Compound & Symmetry & Theory & Result \\
\hline
LiAg3Mg4Zn4Al4O16 & C2/m & the study of doping limits (r2SCAN, against HSE06's band edges) & lowest Fermi level attainable by p-type doping, referenced to the VBM 0.87 eV \\
CsPb5ScO12 & C2/m & G0W0 from r2SCAN & theoretical QP gap at the G0W0 level 2.09 eV \\